Computed values

With DFT (r2SCAN), we obtain for tetragonal strontium palladium tin germanide (Sr2Pd4SnGe3) in #115 an a-axis lattice constant of 4.437 angstrom, a lattice parameter c of 10.46 angstrom, a crystallographic density Dx of 7.558 g/cm3, an average nearest-neighbor distance of 2.724 angstrom and a Pd–neighbour distance averaged over the 4 closest atoms of 2.582 angstrom.
With DFT (r2SCAN), we obtain for Br substituting for S (site 1 of 4) in CdHgSSe in Cm (1 in 8) an a-axis lattice constant of 28.13 angstrom, a b-axis length of 4.309 angstrom, a lattice parameter c of 7.445 angstrom, an average distance from the impurity site to the 4 nearest atoms of 2.962 angstrom and a volume change per atom of 2.571 %.
Calculations on Ga substituting for Si in FeAl3Si2 in Pbcn (1 in 8) with DFT (r2SCAN) yield an a-axis lattice constant of 6.063 angstrom, a b-axis length of 6.063 angstrom, a lattice parameter c of 9.378 angstrom, an average distance from the impurity site to the 9 nearest atoms of 2.644 angstrom and a volume change per atom of 1.022 %.
With r2SCAN+D3(BJ), we obtain for Hf substituting for V in VCl2I in Amm2 (1 in 8) an a-axis lattice constant of 6.135 angstrom, a b-axis length of 12.04 angstrom, a lattice parameter c of 6.444 angstrom, an average distance from the impurity site to the 4 nearest atoms of 2.453 angstrom and a volume change per atom of 2.583 %.
With DFT (r2SCAN), we obtain for bromine substituting for tellurium in stannite Cu2HgSnTe4 (1 in 16) an a-axis lattice constant of 6.212 angstrom, a lattice parameter c of 12.56 angstrom, an average distance from the impurity site to the 4 nearest atoms of 2.860 angstrom and a volume change per atom of -0.022 %.
With DFT (r2SCAN), we obtain for molybdenum substituting for niobium (site 1 of 4) in triclinic ordered NbAs0.5P0.5 in #1 (1 in 12) an a-axis lattice constant of 3.383 angstrom, a b-axis length of 6.251 angstrom, a lattice parameter c of 6.798 angstrom, an average distance from the impurity site to the 6 nearest atoms of 2.551 angstrom and a volume change per atom of -0.890 %.
Calculations on Y3RhIn2Al3 in P-62m with DFT (r2SCAN) yield an a-axis lattice constant of 7.173 angstrom, a lattice parameter c of 4.406 angstrom, a crystallographic density Dx of 5.753 g/cm3, an average nearest-neighbor distance of 2.800 angstrom and a minimum nearest-neighbour distance of 2.713 angstrom.
With DFT (r2SCAN), we obtain for Ru substituting for Ir in IrAlF6 in R-3 (1 in 4) an a-axis lattice constant of 4.884 angstrom, a lattice parameter c of 13.16 angstrom, an average distance from the impurity site to the 6 nearest atoms of 2.001 angstrom and a volume change per atom of 0.283 %.
Calculations on Si substituting for In (site 2 of 3) in In3Al3P5As in P1 (1 in 6) with DFT (r2SCAN) yield an a-axis lattice constant of 4.004 angstrom, a b-axis length of 6.998 angstrom, a lattice parameter c of 10.55 angstrom, an average distance from the impurity site to the 4 nearest atoms of 2.356 angstrom and a volume change per atom of -2.454 %.
With DFT (r2SCAN), we obtain for arsenic substituting for antimony (13-fold site) in rhombohedral titanium iron antimonide (Ti2Fe3Sb2) in #160 (1 in 8) an a-axis lattice constant of 4.161 angstrom, a lattice parameter c of 20.32 angstrom, an average distance from the impurity site to the 13 nearest atoms of 2.691 angstrom and a volume change per atom of -1.575 %.
Calculations on O substituting for P (3-fold site) in VNiP in P-62m (1 in 9) with DFT (r2SCAN) yield an a-axis lattice constant of 5.811 angstrom, a lattice parameter c of 3.544 angstrom, an average distance from the impurity site to the 3 nearest atoms of 1.858 angstrom and a volume change per atom of 0.506 %.
With DFT (r2SCAN), we obtain for monoclinic molybdenum phosphide (Mo3P) in #5 an a-axis lattice constant of 10.92 angstrom, a b-axis length of 9.800 angstrom and a lattice parameter c of 4.817 angstrom.